{"compound": "wurtzite AlN", "space_group": "P63mc", "system": "Sn on Al's site, charge +1", "method": "r²SCAN", "d_Sn–N (3 nearest N) [angstrom]": 2.03, "stretching force constant between tin and each of its 3 nearest nitrogen atoms [eV/Å²]": 13.8, "4th shortest Sn–N interatomic distance [angstrom]": 2.05, "bond-stretching force constant k between Sn and its 4th closest N atom [eV/Å²]": 12.2}